Computed values

bare Ta(110), ordered monolayer of the alcohol C12H26O (R-OH → RO* + ½ H2, R = dodecyl), 5.21 molecules per nm², 2 per cell by r2SCAN+rVV10 on rev-vdW-DF2 geometries (remark: this kind of calculation missed its lab check; such changes were mostly too negative) → change in work function after coating (Δφ) -2.72 eV
first transition state in the aqueous oxidation of the Si-Ge bond of SiH(GeH3)(OH)-GeH3 (a cluster model of SiGe) by peracetic acid with HF, 3 further explicit waters, etchant at 1 mol/L, its parts already together, multistep oxidation; at this point: Si-O forms and H transfer by B3LYP-D4/C-PCM → Si–Ge distance to the leaving group 2.401 Å, imag. freq. (abs. value) 122 1/cm, internuclear distance of the nascent Si–O bond 2.162 Å, entering group–reaction centre–leaving group angle 82 degrees